Calculated properties

r²SCAN+rVV10 predicts that CrInO3 [Pnma] has a V/N of 10.4 Å³/atom.